DFT results

Formula  Symmetry  Theory  Result
Pd5Au  P4/mmm  HSE06  mean atomic volume 15.4 Å³ per atom
YAu3As2  C2/m  PET-OMAD-S (machine-learned potential)  bulk modulus B0 92 GPa